Calculations on Hg$_2$Pt$_2$Ga (space group P4/mbm) with PET-OMat-S (machine-learned potential) yield an energy relative to the Immm structure of 54.45 meV/atom.

With rev-vdW-DF2, we obtain for Mg2Au2Ga (space group Fdd2) (remark: doubtful: it includes the strain energy of another functional's geometry) an energy relative to the Immm structure of 14.25 meV/atom.

Calculations on Ti$_3$Ru (space group P4/mmm) with TPSS (remark: doubtful: it includes the strain energy of another functional's geometry) yield an energy relative to the Immm structure of 38.25 meV/atom.

With AM05, we obtain for TaW$_7$ (space group Cmmm) (remark: doubtful: it includes the strain energy of another functional's geometry) an energy relative to the Immm structure of 0.25 meV/atom.

With WC, we obtain for Pb$_2$SnS$_3$ (space group Pmmn) (remark: doubtful: it includes the strain energy of another functional's geometry) an energy relative to the Immm structure of 1.64 meV/atom.

With DFT (r2SCAN), we obtain for Ti3Mo (space group Imma) an energy relative to the Immm structure of 69.26 meV/atom.

With HISS, we obtain for Cu$_4$Al$_3$ (space group R3) (remark: doubtful: it includes the strain energy of another functional's geometry) an energy relative to the Immm structure of 42.51 meV/atom.

Calculations on Au3Ga (space group Pnma) with SCAN+rVV10 (remark: doubtful: it includes the strain energy of another functional's geometry) yield an energy relative to the Immm structure of -33.30 meV/atom.